Calculated properties

Compound, Space group, Case, lab value, Theory, Remark, Result
isolated neutral H–Ni atom pair, -, "lowest state found, E(AB) − E(A) − E(B)", -, scalar-relativistic CCSD(T), not checked against measurements, interaction energy (0.25 Å apart) 396.4 eV; interaction energy (0.3 Å apart) 255.3 eV; interaction energy (0.35 Å apart) 169.2 eV; interaction energy (0.4 Å apart) 115.1 eV; interaction energy (0.45 Å apart) 80.14 eV; interaction energy (0.5 Å apart) 56.93 eV
gas-phase reaction ZrCl3(NHEt) → ZrCl3(NH2) + C2H4, -, -, -, PBE0-D3(BJ), not checked against measurements, activation enthalpy at 298 K (one step) 302.0 kJ/mol; activation entropy at 298 K and 1 bar (one step) 3 J/(mol K)
the 180° domain wall on (010) in polar orthorhombic (Pca21) HfO2, -, "with the tetragonal pattern reversed and the polar layers in register, which is locally Pbca, strained across the polar axis by +3% along a and 0% along b", -, HSE06 on r2SCAN+rVV10 geometries, not checked against measurements, "computed band gap (of a single domain, on the supercell's k-mesh) 6.1 eV; computed band gap (with the walls, on the supercell's k-mesh) 6.0 eV; valence band edge relative to a single domain's -0.01 eV; conduction band edge relative to a single domain's -0.14 eV"
gas-phase reaction ScCp2(NH2) → ScCp2 + NH2, -, -, -, a collision-limit estimate on ωB97M-V//PBE0-D3(BJ), not checked against measurements, log10 of an upper bound on the high-pressure rate constant in s⁻¹ (200 °C) -23.8; log10 of an upper bound on the high-pressure rate constant in s⁻¹ (300 °C) -16.5; log10 of an upper bound on the high-pressure rate constant in s⁻¹ (400 °C) -11.3
amorphous Al₂O₃ surface bearing 7.2 OH groups per nm², -, "reaction [C2H5O]* + Ru(EtCp)2 → EtCp* + [C2H5O]Ru(EtCp) (Ru(EtCp)2 = bis(ethylcyclopentadienyl)ruthenium) at a full inhibitor layer of ethanol (bound by EtOH + OH* → C2H5O* + H2O; 5.4 per nm²), less one molecule per cell,, cell footprint 1.11 nm², gas pressure set to 10 Pa", -, transition-state theory on rev-vdW-DF2//r2SCAN+rVV10, "not checked against measurements; a higher saddle may lie on the way; from a constrained structure, not a true saddle; one patch of a glass that a learned potential made; the products lie above the transition state; the slab has a lower form; with estimated vibrations", "log10 of the net rate per site in s⁻¹, ignoring competing reactions (150 °C) -44.7; log10 of the net rate per site in s⁻¹, ignoring competing reactions (250 °C) -36.6; log10 of the net rate per site in s⁻¹, ignoring competing reactions (350 °C) -31.1"
gaseous RuH2(PF3)4⁻, -, "doublet, anion of: dihydridotetrakis(trifluorophosphine)ruthenium", -, ωB97X-D3(BJ), -, Hirshfeld charge on the Ru atom -0.05 e; Hirshfeld charge on each H atom -0.09 e; least positive Hirshfeld charge on one trifluorophosphine ligand -0.48 e; most positive Hirshfeld charge on one trifluorophosphine ligand -0.09 e; Hirshfeld spin population on the Ru atom 0.09; Hirshfeld spin population on each H atom 0.00
B2 RhBe, -, -, "a = 2.739 Å (CsCl type, X-ray diffraction)", RPBE, -, lattice constant a 2.798 Å
IrAl, "Pm3̄m, #221", "freestanding 1.06-nm-thick (110)-oriented thin film, slab of 5 atomic layers, ordered F adlayer (7.9 atoms/nm²) on the top surface, 300 K, transport along [11̄0]", -, r²SCAN, not checked against measurements, ballistic conductance per width 4.95 G₀/nm; ballistic conductance per cross-sectional area 0.362 ×10¹⁵ S/m²; ratio to the bulk's ballistic conductance per area 1.18; ratio to the bulk's conductivity (at the same constant relaxation time) 0.881; ratio to the clean film's ballistic conductance (along the same crystal direction) 0.685
ruthenium monosilicide, "Pm3̄m, #221", "under uniaxial tension along [111], all other stress components relaxed", -, r²SCAN, not checked against measurements; approximate; only a few wavevectors were tested, true stress at the first instability (by a soft phonon) 14.1 GPa; engineering tensile strain at the first instability 7.7 %
"a 3-atom Rh cluster on TiN(111), with a full layer of O in the places of the next N", -, -, -, r2SCAN+rVV10, "an idealized termination; this method missed its lab check; reactions weren't searched for, so a lower one may exist", "energy of a form that breaks surface bonds, relative to the lowest intact form -0.33 eV"
Y vacancy on Al/Y-terminated D019 Al3Y(0001), -, ideal truncation of the bulk crystal, -, GGA-PBEsol, not checked against measurements; its lowest form is Al vacancy plus Al on Y's site; this ideal face wouldn't be stable in equilibrium, "effective formation energy (against the bulk, stoichiometric crystal at 300 °C) 1.06 eV"
gaseous InMe(NHMe)⁻, -, anion of: methyl(methylamido)indium, -, ωB97M-V//ωB97X-D3(BJ), -, ground-state spin multiplicity 1
vapor-phase conversion of MoCl₅ and BH₃ into MoHCl₄ and BH₂Cl by exchange of ligands, -, -, -, ωB97X-D3(BJ), -, reaction entropy at 298 K and 1 bar 27.7 J/(mol K); zero-point contribution to the reaction enthalpy 3.6 kJ/mol
β-silicon nitride, -, "interstitial N (Nᵢ), total magnetic moment 0 μB for q = +1 and 1 μB for q = 0", -, HISS, "such barriers missed their lab check, and real ones can be far lower", classical capture barrier from the configuration-coordinate curves (hole capture at charge 0) 0.04 eV; Marcus capture barrier (hole capture at charge 0) 0.03 eV
gas-phase dissociation SnMe(OMe) → Sn(OMe) + CH3, -, -, -, B2GP-PLYP-D3(BJ)//ωB97X-D3(BJ), not checked against measurements, bond dissociation energy at 0 K 2.43 eV
single Ti atom on freestanding 1T-HfS₂ monolayer with one S vacancy in the top S layer, -, -, -, HSE06+rVV10 on r2SCAN+rVV10 geometries, not checked against measurements; may not be converged, barrier to pass through the sheet from where it lands (from above) 2.38 eV; barrier to pass through the sheet from where it lands (from below) 2.70 eV